{"compound": "unmodified WO3(001) in the monoclinic phase", "system": "ordered monolayer of the alcohol C10H5F17O (R-OH → RO* + H*, R = 1H,1H,2H,2H-perfluorodecyl, H* on a surface anion), 3.69 × 10¹⁴ molecules/cm², 2 per cell", "method": "BEEF-vdW on rev-vdW-DF2 geometries", "remark": "this kind of calculation missed its lab check; such changes were mostly too negative; protons moved, so the layer isn't quite the equation's product", "ΔΦ (vacuum level shift, no band bending) [eV]": -0.36}
{"compound": "gaseous MoO3⁻", "system": "doublet, anion of: molybdenum trioxide", "method": "ωB97X-D3(BJ)", "energy of zero-point vibrations [eV]": 0.226}
{"compound": "amorphous InGaZnO4 (cooled at 270 K/ps)", "system": "O atom (neighbours Zn at 1.91 Å (which has 3 O), Zn at 1.93 Å (4 O), Zn at 2.07 Å (4 O), In at 2.24 Å (5 O); 2.67 Å from the defect) at an O vacancy (charge +1; the missing O was bonded to 2 In, 1 Ga and 1 Zn; nearest metals Ga at 1.9 Å, Zn at 2.0 Å, In at 2.2 Å, In at 2.3 Å and In at 3.7 Å)", "method": "HSE06 on r2SCAN geometries", "remark": "not checked against measurements; a learned potential made the glass; it may ionize in a larger cell; this form is never the stable one in HSE06", "¹⁷O isotropic hyperfine coupling constant [MHz]": -68.9, "principal ¹⁷O HFCC (smallest in magnitude) [MHz]": -63.4, "intermediate-magnitude principal value of the ¹⁷O hyperfine tensor [MHz]": -64.0, "¹⁷O hyperfine coupling Azz (largest-magnitude principal value) [MHz]": -79.3}
{"compound": "gaseous Mo(CNMe)⁺", "system": "sextet, cation of: (methyl isocyanide)molybdenum", "method": "ωB97X-D3(BJ)", "Hirshfeld charge q(Mo) [e]": 0.69, "Hirshfeld charge on the methyl isocyanide ligand [e]": 0.31, "Hirshfeld ρs(Mo)": 4.78, "Hirshfeld spin population on the methyl isocyanide ligand": 0.22}
{"compound": "gas-phase dissociative electron attachment e⁻ + GeCl3(acac) → GeCl2(acac) + Cl⁻", "system": "acac: acetylacetonato", "method": "B2GP-PLYP-D3(BJ)//ωB97X-D3(BJ)", "remark": "not checked against measurements", "thermochemical threshold at 0 K [eV]": -0.07}
{"compound": "decomposition of surface-bound SiH2 to surface-bound SiH and hydrogen adatom on Ni(111)", "method": "rev-vdW-DF2", "dTS(Si-H), breaking bond [Å]": 2.00, "ν_imag of the transition state (magnitude, slab frozen) [cm-1]": 398, "net atomic Bader charges summed over the adsorbate in the transition state [e]": 0.49}
{"compound": "Al3Sc", "space_group": "Pm-3m", "system": "randomly placed interstitial H atoms, 5.8 per 100 lattice sites, begun on the site that a DFT search chose", "method": "r2SCAN on PBEsol geometries", "remark": "the interstitials may not be on their most stable site", "estimated relative weight of Sc states in the Fermi-level PDOS [%]": 67, "estimated relative weight of Al states in the Fermi-level PDOS [%]": 33, "estimated relative weight of H states in the Fermi-level PDOS [%]": 0.0}
{"compound": "adlayer of Cp on Si-terminated tetragonal WSi2(112)", "system": "supercell area of 1.66 nm²", "method": "rev-vdW-DF2", "remark": "the surface itself rearranges; at best metastable in rev-vdW-DF2; a forced packing, past saturation", "φ (coverage 5.4 nm⁻²) [eV]": 4.18, "q_Bader per adsorbate (average, 5.4 nm⁻²) [e]": -0.62}
{"compound": "wurtzite AlN with Mg on 25% of the cation sites and Ti on 25% of the cation sites", "system": "stress-free, one quasi-random Al24Mg12Ti12N48 cell", "method": "r2SCAN+rVV10", "average volume per cation [Å³]": 22.64, "c/a ratio": 1.551, "⟨u⟩": 0.3900}
{"compound": "zinc-blende SiGe", "space_group": "F-43m", "system": "interstitial F next to interstitial O, an ordered alloy, in its lowest form at each charge", "method": "DD-r2SCAN", "remark": "not checked against measurements", "minimum principal component of the elastic dipole tensor, charge state +1, Fermi level at the valence band maximum (positive for expansion) [eV]": 7.2, "elastic dipole P_mid (intermediate eigenvalue, positive for outward expansion of the crystal), charge +1, EF = VBM [eV]": 13.2, "highest principal component of the elastic dipole tensor, P_max (charge state +1, Fermi level at the valence band maximum, positive for expansion of the host) [eV]": 17.0}
{"compound": "elemental ruthenium", "space_group": "#194", "system": "free-standing [2-1-10] NW (diameter 0.62 nm), 6 atoms per period", "method": "RPBE on rescaled r2SCAN geometries", "remark": "functionals differ widely on its moments", "density of states at the Fermi level [states/(eV atom)]": 1.48}
{"compound": "ordered InAs0.25P0.75", "space_group": "#215", "system": "substitutional F impurity at the P site (F_P), chemically ordered alloy, elemental reservoirs (Δμi = 0 for all species)", "method": "r2SCAN+rVV10 with HSE06 band edges", "remark": "not checked against measurements", "ΔHf (EF = E_VBM + Eg/2) [eV]": -1.81, "energetically most favorable charge state, Fermi level halfway between VBM and CBM [e]": 0.00}
{"compound": "isolated system of one neutral helium atom and one neutral beryllium atom", "system": "pair energy minus the sum of the isolated-atom energies, lowest state found", "method": "scalar-relativistic ωB97M-V", "remark": "not checked against measurements", "interaction energy at a separation of 0.25 Å [eV]": 181.2, "interaction energy at a separation of 0.3 Å [eV]": 131.4, "interaction energy at a separation of 0.35 Å [eV]": 97.40, "interaction energy at a separation of 0.4 Å [eV]": 73.06, "interaction energy at a separation of 0.45 Å [eV]": 55.26, "interaction energy at a separation of 0.5 Å [eV]": 42.07}
{"compound": "a-SiCN:H with 39 at.% H (modeled as Si36N22C28H54)", "system": "one CO molecule, guest in the most stable position of one cell, its centre 2.96 Å from the nearest atom of the empty glass, nearest guest–host pair C–H at 2.66 Å", "method": "rev-vdW-DF2 on r2SCAN+rVV10 geometries", "remark": "not checked against measurements; the glass is a bond-switching model; for the intact gas, which may also react with the glass", "solution energy E_sol (gas-phase reference, negative = bound) [eV]": -0.38}
{"compound": "SiO2 on the Si3N4 substrate in model 2", "system": "O atom (bonded to 2 Si at 1.69 to 1.70 Å with an angle of 115°; 2.3 Å from the defect's centre; 2.1 Å into the amorphous Si3N4 from the interface) at a Si dangling bond (backed by three N) (charge 0; spin moment 1 μB; 2.3 Å into the amorphous Si3N4 from the interface) in a stack", "method": "PBEsol ΔSCF on HSE06 geometries", "remark": "atoms' shifts narrowly missed their lab check; one small model of the interface; the mean of any spin-split line; includes this model's interface dipole", "O 1s binding energy shift relative to the average inside the defect-free amorphous SiO2 [eV]": -0.73}
{"compound": "intact Al–O bond near the amorphous Al2O3/amorphous SiO2 interface", "system": "0.6 Å into the amorphous Al2O3 from interface 1, total charge 0, reaction: Al-O + H2O → Al-OH + H-O", "method": "RPBE", "remark": "one path at one site in one model; the bonds that change differ from those named; an end point may not be fully relaxed; more than one step, with one saddle converged; not checked against measurements", "energy of the transition state with respect to the neutral site plus free H2O [eV]": 1.00}